DFT results

CsCl-type RuV
functional: DFT (r2SCAN)
bare Drude plasma energy: 6.75 eV
energy of the lowest plasmon mode: 10.88 eV
solar energy absorption of an opaque layer: 37 %
luminous transmittance of a 10 nm thick film: 13 %
absorptive part ε2 of the interband dielectric function averaged from 800 to 2500 nm: 27

Ta3O7F in No. 65
functional: DFT (r2SCAN)
dE_g/dP: 9.7 meV/GPa
calculated volume deformation potential of the band gap aV: -2.46 eV
calculated volume deformation potential of the minimum direct band gap: -3.28 eV
hydrostatic bulk modulus: 255 GPa

HfLa4N5 in No. 79
functional: DFT (r2SCAN)
shortest Hf–N bond length: 2.04 angstrom
shortest La–N bond length: 2.50 angstrom

ZrCu5Al7 in Imm2
functional: DFT (r2SCAN)
K0: 131 GPa

Pd12IrFe3 in No. 123
functional: DFT (r2SCAN)
formation energy per atom: -0.07 eV/atom

NdY3S6 in P21/m
functional: DFT (r2SCAN)
shortest Y–S bond length: 2.66 angstrom
shortest Nd–S bond length: 2.90 angstrom

Sr2ReO3N in Cmcm
functional: DFT (r2SCAN)
magnetization M: 0.06 μ_B/atom

Hf3Ag5 in P4/mmm
functional: DFT (r2SCAN)
plasma energy: 3.59 eV
Fermi velocity vF (rms): 3.87 ×10⁵ m/s
ρ0λ product: 16.9 ×10⁻¹⁶ Ω m²
ħω_p,min: 3.58 eV
maximum plasma energy ħω_p: 3.59 eV
figure of merit ρλ along the optimal transport axis: 16.6 ×10⁻¹⁶ Ω m²

SnCsF3 in No. 62
functional: DFT (r2SCAN)
formation energy per atom: -2.70 eV/atom

C22H10Cl2F2O4 in No. 14
functional: r²SCAN+rVV10
distance to the convex hull: 281 meV per atom
cohesive energy: 5.49 eV/atom
density ρ: 1.71 g/cm³

Zn5AgZr6 in No. 71
functional: DFT (r2SCAN)
interband part of Im ε(ω) at a photon energy of 3 eV: 15
interband part of Im ε(ω) at a photon energy of 5 eV: 6.2

PtCaO3 in No. 148
functional: DFT (r2SCAN)
calculated bandgap energy: 2.09 eV

TiZrHf2N in No. 123
functional: DFT (r2SCAN)
hafnium 5d occupation number per atom: 2.9
centroid of the occupied Hf 5d PDOS (EF = 0): -1.85 eV
zirconium 4d occupation number per atom: 3.0
centroid of the occupied Zr 4d PDOS (EF = 0): -1.71 eV
titanium 3d occupation number per atom: 2.7
centroid of the occupied Ti 3d PDOS (EF = 0): -0.90 eV

VTlCl2F in No. 123
functional: r²SCAN+U
distance to the convex hull: 46 meV per atom
density ρ: 5.41 g/cm³
formation energy with SOC: -1.780 eV/atom

SrAu6Sn2 in P4/mmm
functional: DFT (r2SCAN)
volume per atom: 22.1 Å³ per atom

Ni5S4 in No. 121
functional: hybrid DFT (HSE06)
largest magnitude of the magnetisation integrated over one Ni-centred atomic sphere: 1.22 μB